the gas-phase dissociative ionization e⁻ + WCl2(OH) → WCl2 + OH⁺ + 2 e⁻ was studied in r2SCAN-D4//ωB97X-D3(BJ) (remark: not checked against measurements; a ground state's spin is unsure), where its thermochemical threshold Eth(0 K) equals 17.84 eV.
Within HSE06 ΔSCF on r2SCAN+rVV10 geometries, a surface Hf atom (bonded to 6 O, and to O of the adsorbate; 1.6 Å below the adsorbate-free surface's top heavy atom) beside the adsorbed product of the step O-Hf(MeCp)2(OMe)* + H2O → O-Hf(MeCp)2(OH)* + MeOH (earlier: Hf(MeCp)2Me(OMe) binds at O-H and loses Me as CH4) on hydroxylated monoclinic HfO2(-111) surface (2.3 terminal OH/nm², 2.3 bridging OH/nm²) (0.76 nm⁻² coverage) (remark: its lab check passed, but had no case like this; the product may have lower forms; less sure for a transition metal in a compound) is found to have a Hf 4f7/2 binding energy shift relative to the substrate peak of 0.16 eV.
Ti at a (20-21)[1-210] STGB in hcp Ru (substitutional (Ru replaced), solute loading 4.18 atoms per nm²) was studied in r2SCAN + Landauer transport (remark: this method missed its lab check on pure metals' clean boundaries; may not be converged), where its increase in resistance-area product over the clean boundary equals 0.173 fΩ m², its areal resistance equals 0.639 fΩ m², its mean electron reflection probability equals 49.0 % and its Landauer G/A equals 0.7668 ×10¹⁵ S/m².
Ti in place of one Mo atom 4.6 Å below the Si-terminated hexagonal MoSi2(10-11) surface was studied in rev-vdW-DF2 (remark: this method missed its lab check on pure metals), where its Ti_Mo defect formation energy with chemical potentials from solid Ti and solid Mo equals -0.35 eV.